Calculated properties

* hexagonal ordered Ta<sub>0.5</sub>Nb<sub>0.5</sub>Co<sub>2</sub> (P-6m2): GGA-PBE lattice constant a 4.767 Å, lattice constant c 7.729 Å, density 11.13 g/cm³, mean distance to the nearest neighbour 2.501 Å, shortest distance from Ta to its first shell of neighbours 2.780 Å, longest distance from Ta to its first shell of neighbours 2.926 Å
* cubic GeHfO<sub>3</sub> (Pm-3m), at 3 GPa: LDA mean electron mass 0.27 electron masses
* monoclinic ordered Ga<sub>0.5</sub>Al<sub>1.5</sub>O<sub>3</sub> (Cm), ε_[100] = +1%, uniaxial: GGA-PBE mean electron mass 0.35 electron masses
* Hf2Nb (P-3m1): PET-OMat-S (machine-learned potential) energy of formation 0.15 eV per atom